DFT results

crystal  space group  case  theory  remark  result  experiment
Ag2SnPbBr6  Cm  +1% biaxial strain in the (001) plane  B1WC  -  theoretical smallest direct gap 3.653 eV  -
SnS2  Pnnm  -  rVV10  doubtful: the gap is so narrow that the bands may be crossed or inverted  theoretical smallest direct gap 0.560 eV  SnS2 (CdI2 type, P-3m1): smallest direct gap 2.88 eV (single crystal, forbidden direct transitions, optical absorption)
monoclinic LuHOSe  P2₁/m  -  HSE06  -  theoretical smallest direct gap 3.772 eV  -
rhombohedral AlGeTe  R3̄m  -  HSE06+D3(BJ)  -  theoretical smallest direct gap 1.163 eV  -
trigonal SnGe₄Si  P3m1  -  HSE12  -  theoretical smallest direct gap 0.376 eV  -
MgCN2  R-3m  +1% biaxial strain in the (11-20) plane  HSE12s  -  theoretical smallest direct gap 5.935 eV  -
CuInTe2  I-42d  -3% uniaxial strain along [100]  HISS  -  theoretical smallest direct gap 1.394 eV; energy relative to the unstrained cell 3.312 meV/atom; uniaxial stress, positive in tension -1.130 GPa  unstrained CuInTe2 (chalcopyrite, I-42d): band gap 0.95 eV (298 K)
trigonal KAlMo₂O₈  P3̄m1  -  HSE06  -  theoretical smallest direct gap 5.598 eV  -